DFT results

cubic In₂O₃, Al_In center, charge +1, spin 1/2, on the In site with 6 O at a mean 2.19 Å, about C2 symmetry, nucleus: In with 5 O at 2.11 to 2.19 Å, 2.53 Å from the atom with the most spin, mean of 2 alike by PBEsol on HSE06 geometries (remark: the isotropic part lacks core polarization) -> A_iso(¹¹⁵In) -85.1 MHz, ¹¹⁵In dipolar hyperfine coupling T (A∥ = A_iso + 2T) 3.36 MHz